PBEsol predicts that the point defect V_Si[0] (next to 2 Mo, 5 Si and 3 W) in orthorhombic ordered W0.5Mo0.5Si2 in Cmmm (36-atom cell) has a density of states within about 0.4 eV of the Fermi level of 0.327 states/eV per atom.